* WRu2Zn [Fm-3m]: HSE06 energy of formation -0.26 eV/atom
* hexagonal barium aluminum oxide [P63]: r2SCAN energy of formation -3.33 eV/atom; vs measured: BaAl2O4 (hexagonal, P63): formation enthalpy -2324.2 kJ/mol, or -3.4412 eV/atom (298 K)
* T′-La2PdO4 [I4/mmm]: r2SCAN energy of formation -2.79 eV/atom
* potassium hexafluoroosmate(V) [R-3]: PBE0 energy of formation -2.31 eV/atom